DFT results

SrP (space group C2/m, no. 12) / SOGGA / formation energy -0.81 eV per atom
Cd3HgSn4S4 (space group Cm), +2% uniaxial strain along [001] / GGA-PBEsol / longest distance from Cd to its first shell of neighbours 3.479 Å / mean transverse strain -0.687 %
RuIn2 (space group P4/mmm) / vdW-DF3-opt1 / density of states within about 0.2 eV of the Fermi level 0.445 states/eV per atom / mean Fermi velocity 7.465 10⁵ m/s
AlGa5N3P3 (space group Cm) / BEEF-vdW / formation energy -0.25 eV per atom
YGaAl2N4 (space group Pmm2), on the lattice of ScGaAl2N4 / r2SCAN+SOC / calculated band gap 2.11 eV
Zr3PtS4Se4 (space group P3m1) / HSE06+D3(BJ) (remark: doubtful: the cell and its end members may not have kept one structure) / energy of mixing from PtSSe and ZrSSe in the P3m1 structure 79.78 meV/atom
Na2MgHgF6 (space group R3), -0.5% uniaxial strain along [1-100] / r²SCAN / static dielectric constant 6.3
Ca3CdRu2Zn6 (space group R3m, no. 160) / GGA-PBEsol / longitudinal speed of sound in a polycrystal 4.548 km/s / transverse speed of sound in a polycrystal 2.391 km/s / elastic Debye temperature 306.8 K
CaAl2Te4 (space group Cccm) / DSH / calculated band gap 2.37 eV
Ca2MgO3 (space group P-3m1, no. 164) / N12 / bulk modulus 128 GPa
Ge3SeS5 (space group R3, no. 146) / r2SCAN+D3(BJ) / density 4.162 g/cm³ / mean distance to the nearest neighbour 2.411 Å / lattice constant a 5.955 Å / lattice constant c 17.82 Å / mean distance from the Ge site to its 6 nearest neighbours 2.428 Å
GeSiC2 (space group P-6m2, no. 187) / r2SCAN+D3(BJ) / calculated band gap 1.78 eV